| Crystal | Space group | Case | Theory | Remark | top zone-centre optical mode [cm^-1] |
|---|---|---|---|---|---|
| trigonal magnesium zinc oxide (MgZn5O6) | P-3m1, #164 | at a pressure of 12 GPa | r2SCAN | without LO-TO splitting | 660 |
| tetragonal tungsten titanium silicide (W3TiSi8) | P4/mmm, #123 | - | PET-OMAD-S (machine-learned potential) | without LO-TO splitting | 420 |
| orthorhombic intermetallic Hf2NbRh6Zn3 | Immm, #71 | uniaxial strain ∥ [010]: -1.5% | MACE-MPA-0 (machine-learned potential) | without LO-TO splitting | 205 |
| D022 TaNi3 | I4/mmm, #139 | - | r2SCAN | without LO-TO splitting | 254 |
| MgGeN2 | I-42d | at 3 GPa | PBEsol | without LO-TO splitting | 752 |
| tetragonal intermetallic TaVCrRu | P4mm, #99 | - | r2SCAN | without LO-TO splitting | 343 |
| TiGe | P213 | - | r2SCAN | without LO-TO splitting | 297 |
| rhombohedral Cd2Zn3S2Te3 | R3m, #160 | at a pressure of 0.5 GPa | PBEsol | without LO-TO splitting | 314 |
| cubic intermetallic NbPtGa | F-43m, #216 | - | vdW-DF3-opt1 | without LO-TO splitting | 212 |
| MgYZn2Pb | I-4m2 | - | r2SCAN | without LO-TO splitting | 260 |
| orthorhombic Cu2HgSnS2Te2 | Fmm2, #42 | - | PET-MAD-S 1.6 (machine-learned potential) | without LO-TO splitting | 282 |
| BeZn4S5 | I-4m2 | +2.4% biaxial strain in the (001) plane | HSE06 | without LO-TO splitting | 545 |
| rhombohedral intermetallic La2Zr3Zn2 | R3m, #160 | - | PBEsol | without LO-TO splitting | 207 |
| CuAl2-type Ta2Ni | - | +2% biaxial strain parallel to (100) | PBEsol | without LO-TO splitting | 316 |
| Ba3SrTaNbS9 | P3m1 | - | PBEsol | without LO-TO splitting | 447 |
| tetragonal copper indium gallium telluride (Cu2InGaTe4) | I-4, #82 | +1.5% biaxial strain parallel to (110) | r2SCAN | without LO-TO splitting | 191 |